First-principles data

trigonal Cd5Te4Se in No. 156 by r²SCAN+rVV10 → net magnetization 0.00 μB per atom
monoclinic ZnAu6Mn in No. 11, compare: mixture by BEEF-vdW → BEEF-vdW formation energy -0.118 eV per atom, formation energy uncertainty from the BEEF-vdW ensemble 0.078 eV per atom, ensemble uncertainty of the reaction energy for formation from the competing phases 4 meV atom⁻¹, proportion of ensemble members predicting it to be more stable than the competing-phase mixture 14 %
monoclinic Al6Mn8Mo3ScC6 in No. 8 by r²SCAN → volume 12.1 Å³/atom
triclinic SbSe3 in No. 1 by r²SCAN+rVV10 → heat of formation -0.14 eV per atom
triclinic Fe2Bi2Sr3BaO12 in No. 1 by r²SCAN+U → largest site-resolved magnetic moment 3.93 μ_B, magnetisation μ_0M 0.00 T, energy advantage of parallel spin alignment over the best alternative arrangement -93 meV per magnetic atom
CsCl-type CoSi in Pm-3m by r²SCAN+rVV10 → net magnetization 0.46 μB per atom
BaLaCuF7 in P1 by r²SCAN (remark: the magnetic order is undecided) → largest site-resolved magnetic moment 0.78 μ_B, magnetisation μ_0M 0.00 T, energy advantage of parallel spin alignment over the best alternative arrangement -0.3 meV per magnetic atom
orthorhombic SnSc2O4 in No. 62 by r²SCAN+rVV10 → calculated E_g^dir 2.61 eV
monoclinic ZrB8 in No. 8 by r²SCAN → volume 8.3 Å³/atom
monoclinic Fe3GeO6 in No. 8 by r²SCAN+U → volume 11.2 Å³/atom
tetragonal RhMn2Ge in No. 119 by r²SCAN → largest site-resolved magnetic moment 3.70 μ_B, magnetisation μ_0M 0.00 T, magnitude of the spin polarization at the Fermi level 0.00 %, energy advantage of parallel spin alignment over the best alternative arrangement -216 meV per magnetic atom
BaZnSbTe4 in P21/c by r²SCAN+rVV10 → volume 34.5 Å³/atom
RhV2O5 in P1 by r²SCAN+U → calculated E_g^dir 0.47 eV
hexagonal Y7Si3 in No. 186 by r²SCAN (remark: the magnetic order is undecided) → largest site-resolved magnetic moment 0.20 μ_B, magnetisation μ_0M 0.10 T, magnitude of the spin polarization at the Fermi level 4 %, energy advantage of parallel spin alignment over the best alternative arrangement 2.6 meV per magnetic atom
monoclinic CuNa2O2 in No. 12 by r²SCAN+U → volume 12.3 Å³/atom
Fe2NiCu in P4/mmm, (100) surface by r²SCAN → specific surface energy 2.29 J/m^2
monoclinic HfSe2S in No. 11 by r²SCAN+rVV10 → volume 22.3 Å³/atom
orthorhombic K2CuMn2S4H in No. 26 by r²SCAN → largest site-resolved magnetic moment 3.96 μ_B, magnetisation μ_0M 0.00 T, energy advantage of parallel spin alignment over the best alternative arrangement -250 meV per magnetic atom
rhombohedral Cu5NiCo2 in No. 166 by r²SCAN → B_0 181 GPa
GaN in Pbam by r²SCAN → crystal density 5.99 g/cc, atomization energy per atom 4.43 eV per atom [experiment: GaN (P63mc): cohesive energy = 901 kJ/mol (heats of formation); GaN (wurtzite, P63mc): density = 6.1 g/cm³ (300 K)]
rhombohedral NiCa6NaGe2O12 in No. 155 by r²SCAN → largest site-resolved magnetic moment 1.89 μ_B, magnetisation μ_0M 0.00 T, energy advantage of parallel spin alignment over the best alternative arrangement -1.3 meV per magnetic atom
tetragonal Al2N in No. 141 by r²SCAN → net magnetization 0.00 μB per atom
orthorhombic Hf2GeN4 in No. 62 by PET-OMat, harmonic, on a structure that the potential relaxed and DFT didn't → lowest Γ-point optical phonon frequency from a machine-learned potential (negative if imaginary) 67 cm⁻¹, ML-potential frequency of the top Gamma-point phonon excluding the LO shift 785 cm⁻¹, lowest phonon frequency at cell-doubling wavevectors from a machine-learning potential (negative if imaginary) 41 cm⁻¹, MLIP minimum phonon frequency ω_min (negative if imaginary, otherwise 0) 0 cm⁻¹, highest phonon frequency from a machine-learned interatomic potential 786 cm⁻¹, mean phonon frequency ⟨ω⟩ (MLIP) 381 cm⁻¹
MgSnAsP in I212121, light: sun, lifetime: 1, gap: HSE06, bands: semilocal by HSE06, with r²SCAN's spin-orbit correction → calculated absorber band gap in the cell 1.68 eV